We ran PBE0-D3(BJ) on r2SCAN+rVV10 geometries on the reaction Si-O + HF → Si-F + H-O of one molecule with one Si-O bond in amorphous SiO2 (at the bond with the lowest transition state found) (remark: barely checked against measurements; a learned potential made the glass; probably about 0.2 eV too low, to judge by coupled cluster on molecules) and found that its activation energy relative to the molecule's lowest-energy state next to the bond is 0.89 eV. When the reaction SbH3(g) → SbH2* + H* (dissociative adsorption) at neighbouring atoms of two dimers in one row (bare Si and bare Si) on hydrogen-passivated (2×1) reconstruction of the silicon (001) surface, outside the reaction site (2.36 nm² surface cell) is calculated with r2SCAN+rVV10 (remark: this method missed its lab check on barriers; no saddle was found), the activation barrier relative to the start of the reaction pathway is 0.00 eV.